Simulation summary

Crystal & Symmetry & Theory & Remark & Relative energy vs. the Cm ordering with 68% heteroatomic pairs [meV per atom] \\
\hline
Cu$_{2}$HgAl$_{2}$S$_{5}$ & Cc, no. 9 & revPBE0 & doubtful: it includes the strain energy of another functional's geometry & 33.73 \\